Computed values

compound; space group; method; result
CsCl-type TiRu; -; PBE+rVV10L; "density of states within about 0.2 eV of the Fermi energy 0.271 states/eV per atom; Fermi velocity averaged over the Fermi surface 6.419 10⁵ m/s; Drude ħω_p (rms average over x, y and z) 4.768 eV; (ρλ)_avg over directions 15.36 10⁻¹⁶ Ω m²"
LaHg2; P6/mmm, no. 191; r2SCAN meta-GGA; "density of states within about 0.2 eV of the Fermi energy 0.740 states/eV per atom; Fermi velocity averaged over the Fermi surface 5.126 10⁵ m/s"
AgAl6; R-3, no. 148; r2SCAN meta-GGA; density of states within about 0.2 eV of the Fermi energy 0.342 states/eV per atom
Hf2CB; R-3m, no. 166; r2SCAN meta-GGA; "density of states within about 0.2 eV of the Fermi energy 0.362 states/eV per atom; Fermi velocity averaged over the Fermi surface 6.327 10⁵ m/s; Drude ħω_p (rms average over x, y and z) 5.841 eV; intraband plasma frequency ωp (E ∥ ab) 6.388 eV; c-axis unscreened plasma energy 4.557 eV; (ρλ)_avg over directions 10.46 10⁻¹⁶ Ω m²"